Task: estimate the CCSD(T) with measured sublimation enthalpies and rev-vdW-DF2's formation energy of the solid result for the reaction NbCl5(g) + 11/2 Si2Cl6(g) + H2(g) → NbSi2(s) + 9 SiCl4(g) + 2 HCl(g).
Answer: reaction enthalpy at 298 K -2.69 eV